DFT results

compound & space group & system & functional & remark & result \\
\hline
amorphous indium gallium zinc oxide with an atomic ratio of In:Ga:Zn = 1:3:2 & - & Ga atom (with a share of the trapped electrons; neighbours O at 1.84, 1.95 and 2.05 Å; nearest metal Zn at 2.45 Å; 1.38 Å from the defect) at an O vacancy (charge 0; the missing O was bonded to 1 Ga and 3 Zn; nearest metals Zn at 1.2 Å, Ga at 1.4 Å, Zn at 3.0 Å, Zn at 3.2 Å and Ga at 3.2 Å) & r²SCAN ΔSCF & not checked against measurements; a learned potential made the glass; includes a lasting rearrangement of the glass & core-electron binding energy shift ΔCEBE of Ga 2p from the Ga mean in the defect-free film -0.65 eV \\
Zn2SnO4 (P4122) with 25% Sb substitution for Sn (3.1×10²¹ cm⁻³) & - & neutral dopants on a regular lattice, r2SCAN cell of the dopant-free crystal, SOC off & LAK on r²SCAN geometries & not checked against measurements & Fermi level relative to the conduction band minimum in the rigid-band model of the undoped host with the same number of electrons 1.902 eV; N(EF) of the undoped host with rigid bands filled to the same electron concentration 3.5e+21 per eV per cm³ \\
short-circuited Ag(001)/PbTiO3(001)/Ag(001) capacitor with a tetragonal P4mm film & - & 16 cation layers, TiO2 below, PbO above, fcc Ag lattice-matched to the film, abrupt interfaces, monodomain, polarization oriented toward the top interface & PBEsol with a finer k-mesh on r²SCAN+rVV10 geometries & the same calculation in HSE06 missed its lab check; the electrode is strained by up to 5.0%; sensitive to the k-mesh; a band edge is near the Fermi level in r2SCAN+rVV10, so carriers may spill into the film & electron SBH at the interface on the tail side of the polarization vector 1.08 eV; Φn (P pointing toward the interface) 0.15 eV; hole Schottky barrier height with polarization pointing away from the interface 0.57 eV; EF − EV at the interface that the polarisation points towards 1.50 eV \\
diffusion of the pair of substitutional W and a vacancy on Al sites along the Σ3 (112)[1-10] symmetric tilt grain boundary in CsCl-type IrAl & - & - & r²SCAN & not checked against measurements; may depend on the cell's width; not relaxed in its magnetic state & defect segregation energy, E_seg, from the IrAl bulk to the boundary (negative for attraction) -0.71 eV \\
Si0.5Ge0.5(100), with OH on each dimer's Si and H on its Ge, on alternate sides of the row & - & reaction O-H* + InMe3 → O-InMe2* + CH4 (first ligand exchange), 1.22 nm² cell & r²SCAN+rVV10 & this method missed its lab check on barriers; one random arrangement of the alloy & forward reaction barrier from the adsorbed state 0.73 eV; transition state energy with respect to the isolated reactants -0.33 eV; activation energy of the reverse reaction starting from the adsorbed products 1.37 eV \\
amorphous indium-zinc oxide (1:2 In:Zn) & - & In atom (bonded to 5 O; 3.58 Å from the defect) at an O vacancy holding one H (charge -1; as H on metal; the missing O was bonded to 1 In and 3 Zn; nearest metals Zn at 1.9 Å, Zn at 2.1 Å, In at 2.3 Å, Zn at 2.4 Å and Zn at 2.8 Å) & LAK on r²SCAN geometries & such values missed their lab check, which had only other elements; a learned potential made the glass; it may ionize in a larger cell; metals trap two of the electrons, and in HSE06 such forms are almost never as stable as charge +1; the sign means little, as η is near 1 & ¹¹⁵In NMR quadrupolar coupling parameter C_Q -164 MHz \\
YAG (Y3Al5O12) & Ia-3d & interstitial Au, with the pure elements as reservoirs & rev-vdW-DF2 with HSE06 band edges & a lower state may be missing; not checked against measurements & E_form (EF at midgap) 6.46 eV; stable charge state q at midgap EF 1 e \\
α-Al2O3 & - & native oxygen interstitial next to a hafnium substitutional on aluminum (O_i–Hf_Al), charge 0, spin 1/2, about C1 symmetry, nucleus: Al with 7 O at 1.88 to 2.12 Å, 1.98 Å from the atom with the most spin & PBEsol on HSE06 geometries & this charge is never the stable one; the sign means little, as η is near 1 & ²⁷Al CQ -2.11 MHz \\
isolated slab with 8 metal-atom layers built from bulk ferroelectric Pca21 Hf0.5Zr0.5O2 in the (011) orientation & - & polar axis c, Hf/Zr alternating plane by plane, 1×[3 O replaced with 2 N] per 37 Å² on each face & HSE06 on r²SCAN+rVV10 geometries & not checked against measurements; includes the effect of the field from its faces' net charge; the bare film is only metastable & ΔE_rxn for the bare film reacting with NH3 to release H2O, per 3 O exchanged for 2 N (negative = exothermic) 3.653 eV \\
monoclinic HfO2 & P21/c & Al on Hf's site next to Nb on Hf's site, charge +1, spin 1/2, about C1 symmetry, nucleus: Nb with 7 O at 1.94 to 2.27 Å, part of the defect, 4.04 Å from the atom with the most spin & HSE06 & transition-metal guests' couplings missed their lab check; a lower, rearranged state exists & principal component of A(⁹³Nb) with the smallest absolute value 0.54 MHz; ⁹³Nb HFC principal value (middle in magnitude) 0.75 MHz; principal component of A(⁹³Nb) with the largest absolute value 1.73 MHz; core-polarisation (CP) term in the isotropic HFCC of niobium-93 0.04 MHz \\
reaction Ir(C2H4)(Cp)* → Ir(C2H4)* + (Cp)* on Ir(111) & - & - & rev-vdW-DF2 & - & transition-state Ir–C bond length for the bond being broken 2.39 Å; magnitude of the TS imaginary frequency with the slab atoms held fixed 236 cm⁻¹; q_ads(TS), net Bader charge -0.11 e; ZPE correction to the forward barrier -0.05 eV \\
*Mo(CH2CHCH2)4 → *Mo(CH2CHCH2)3(CH2CHCH) + *H on NH*-precovered Mo(110), 9.1 NH* nm⁻² & - & lateral cell area: 1.75 nm² & harmonic transition-state theory on RPBE//rev-vdW-DF2 & the layer has a lower arrangement that the search missed; the layer rearranges into a higher form than its reference, and a lower one may exist; a lower path may have been missed; any barrier to entering the layer is left out; may be too fast, as any rise to the separated fragments isn't counted & base-10 logarithm of the reaction probability per incident gas molecule at 300 °C, if not blocked by the layer -20.5 \\